Calculated properties

When MgI2 (P-3m1) is measured, a = 4.14, c = 6.9 Å (CdI2 type) and the density is 4.43 g/cm³ (observed density). According to r2SCAN+D3(BJ), CdI2-type magnesium iodide in P-3m1 has a lattice constant a of 4.149 Å, a lattice constant c of 6.899 Å, a density of 4.490 g/cm³, a mean distance to the nearest neighbour of 2.917 Å and a mean distance from I to its 3 nearest neighbours of 2.917 Å.
At the hybrid DFT (HSE06) level, the (001) surface plane of scheelite thorium germanate (14.3 Å film) shows an electron affinity of 2.23 eV.
According to DFT (LDA), a neutral N-site vacancy in InTi2N in P6_3/mmc (32-atom cell, from the pure elements) has a formation energy of 5.49 eV.
In experiments on WN (phase not stated), the work function is 5 eV. According to DFT-PBE, the (10-10) surface plane of tungsten mononitride in P6_3mc (10.1 Å film) has a work function of 4.83 eV.